We ran r²SCAN on ordered Sr₀.₇₅Ca₀.₂₅HfO₃ (space group Pm) (remark: signs depend on the cell's orientation) and found that its piezoelectric stress coefficient e31 is -0.14 C/m², its piezoelectric stress coefficient e32 is 0.25 C/m², its piezoelectric stress coefficient e33 is -0.14 C/m² and its piezoelectric stress coefficient e35 is -0.16 C/m².